We ran PBEsol on Al2Ga2Sr (C2/m, monoclinic) and found that its DOS near EF (about ±0.2 eV) is 0.246 states/eV per atom.

We ran PBEsol on a (100) slab of TiSi2-type TiGe2 (3.7 Å film) and found that its DOS near EF (about ±0.2 eV) is 0.769 states/eV per atom.

We ran r²SCAN on a (111) slab of Fe3Pt (about 8 Å thick) and found that its DOS near EF (about ±0.2 eV) is 1.100 states/eV per atom, its spin polarisation of the electronic states near the Fermi level is -66.88 % and its max. atomic spin moment ms is 3.152 μ_B.

We ran PBE on a (001) slab of B27 TiSi (7.4 Å film) and found that its DOS near EF (about ±0.2 eV) is 1.027 states/eV per atom.

When a (11-20) slab of PbInTe2 (R-3m, rhombohedral) (6.8 Å film) is calculated with PBE (remark: doubtful), the DOS near EF (about ±0.2 eV) is 0.355 states/eV per atom.

When a (010) slab of ZrWSi2 (Pmc21, orthorhombic) (5.0 Å film) is calculated with r²SCAN, the DOS near EF (about ±0.2 eV) is 0.272 states/eV per atom.

We ran PBE on a (100) slab of PdPtSi (I-4m2, tetragonal) (10.1 Å film) and found that its DOS near EF (about ±0.2 eV) is 0.378 states/eV per atom.

When a two-dimensional crystal of Sn2Zr2SSe7 (Cm, monoclinic) (1 layer) is calculated with LDA, the DOS near EF (about ±0.2 eV) is 0.211 states/eV per atom.

We ran PBEsol on a (11-20) slab of AlCuAg (P3m1, trigonal) (7.0 Å film) and found that its DOS near EF (about ±0.2 eV) is 0.285 states/eV per atom.

When Hf4CN (Cmmm) is calculated with LDA, the DOS near EF (about ±0.2 eV) is 0.495 states/eV per atom.

We ran PBE on fluorite-type CoSi2 and found that its DOS near EF (about ±0.2 eV) is 0.350 states/eV per atom and its average Fermi velocity is 7.389 10⁵ m/s.

When a (001) slab of Hf3C2N (about 14 Å thick, with P for the outermost C) is calculated with PBEsol, the DOS near EF (about ±0.2 eV) is 0.502 states/eV per atom.

We ran RPBE on a (10-10) slab of NbMoAs2 (P-3m1, trigonal) (5.8 Å film) and found that its DOS near EF (about ±0.2 eV) is 0.921 states/eV per atom.

We ran PBEsol on a (110) slab of PtCo2Fe (Pmmm, orthorhombic) (4.2 Å film) and found that its DOS near EF (about ±0.2 eV) is 1.018 states/eV per atom, its spin polarisation of the electronic states near the Fermi level is -55.92 % and its max. atomic spin moment ms is 2.777 μ_B.

We ran LDA on the (010) surface of Ag2CuAl (Cm) (4.4 Å film) and found that its DOS near EF (about ±0.2 eV) is 0.535 states/eV per atom.

When the (010) surface of SrHfRu4Si4 (C2/m) (4.1 Å film) is calculated with optB88-vdW, the DOS near EF (about ±0.2 eV) is 0.811 states/eV per atom.

We ran r²SCAN on a (100) slab of NiTiSi2 (Pmn21, orthorhombic) (7.6 Å film) and found that its DOS near EF (about ±0.2 eV) is 0.415 states/eV per atom.

When a (11-20) slab of NbTiC2 (R-3m, rhombohedral) (7.7 Å film) is calculated with PBE, the DOS near EF (about ±0.2 eV) is 0.349 states/eV per atom.

We ran rev-vdW-DF2 on Co3V (I4/mmm, tetragonal) and found that its DOS near EF (about ±0.2 eV) is 1.157 states/eV per atom, its average Fermi velocity is 2.313 10⁵ m/s, its spin polarisation of the electronic states near the Fermi level is -17.35 % and its max. atomic spin moment ms is 0.906 μ_B.

We ran PBEsol on a (11-20) slab of Mo2WN3 (P-6m2, hexagonal) (4.3 Å film) and found that its DOS near EF (about ±0.2 eV) is 0.647 states/eV per atom.

We ran LDA (VWN) on a (110) slab of α-Ta (11.6 Å film) and found that its DOS near EF (about ±0.2 eV) is 1.393 states/eV per atom.

When Fe2PBr (P4mm) is calculated with PBE+D3(BJ), the DOS near EF (about ±0.2 eV) is 0.627 states/eV per atom, the average Fermi velocity is 2.565 10⁵ m/s, the spin polarisation of the electronic states near the Fermi level is -21.14 %, the max. atomic spin moment ms is 2.141 μ_B, the elastic constant C11 is 73.02 GPa and the elastic constant C12 is 86.32 GPa.

We ran PBE on a sheet of IrAsI (P3m1) (3 layers) and found that its DOS near EF (about ±0.2 eV) is 0.555 states/eV per atom.

When a (110) slab of CuNiSe2S2 (P2/m, monoclinic) (5.8 Å film) is calculated with PBE, the DOS near EF (about ±0.2 eV) is 0.599 states/eV per atom.